{"compound": "Co2PdNi", "space_group": "P2_1/m, monoclinic", "method": "MACE-MPA-0 (machine-learned potential)", "atomic volume [Å^3/atom]": 12.2}
{"compound": "ordered Hf0.5Zr0.5O2", "space_group": "I4_1/a, tetragonal", "method": "DFT (PBE)", "atomic volume [Å^3/atom]": 11.4}